Computed values

| Compound | Symmetry | System | Method | Calculated bandgap [eV] | experimental value |
|---|---|---|---|---|---|
| Ti₄CoNiAl₅ | Pm | - | HSEsol | 0.00 | - |
| Cu₂FeSnS₄ (CFTS) | P4̄2m | - | PBEsol+DMFT | 0.00 | Cu2FeSnS4 (I-42m): band gap 1.3 eV |
| Ca3Pt2In3 | P-62m | (10-10) surface, 19.1 Å film | HSEsol | 0.00 | - |
| CsRbH₂Cl₄ | I422 | (100) surface, 14.3-Å-thick slab | LDA | 4.85 | - |
| ScZr₃S | Pm3̄m | - | SCAN | 0.00 | - |
| HoCd₂ | P6/mmm | - | GAM | 0.00 | - |
| BaMnN₃ | - | (100) slab, thickness t ≈ 8 Å (ordered-cell indices), Tc substitution at the outermost Mn sites | GGA-PBEsol | 0.00 | - |
| MgInBr₃ | Pnma | (010) surface, 5.9-Å-thick slab | AM05 | 3.47 | - |
| MgW₄Ir₅ | P4/mmm | (110) surface, 3.9-Å-thick slab | r²SCAN | 0.00 | - |
| Hg2SiTe4 | I-42m | (101) surface, 16.7 Å film | r²SCAN+rVV10+SOC | 1.21 | - |
| Cs₂BiF₆ | Fm3̄m | (111) surface, 21.5-Å-thick slab | HSE | 0.00 | - |
| PdPt₂NiS₈ | C2/m | - | rev-vdW-DF2 | 0.00 | - |